1. trigonal In2Mg6Rh in P31m, no. 157: DFT-r2SCAN (remark: doubtful) DOS within ~0.4 eV of E_F 0.353 states/eV per atom
2. trigonal AgAu2SrZn2 in P-3m1, no. 164, neutral Sr vacancy, periodic cell with 36 atoms: r2SCAN+D3(BJ)-ATM (remark: doubtful) DOS within ~0.4 eV of E_F 0.362 states/eV per atom
3. La3Se2S in P-3m1, neutral La vacancy (next to 3 S and 3 Se), 24-atom cell: DFT-PBEsol DOS within ~0.4 eV of E_F 0.505 states/eV per atom
4. tetragonal GeLaZr in P4/nmm, no. 129: vdW-DF DOS within ~0.4 eV of E_F 1.228 states/eV per atom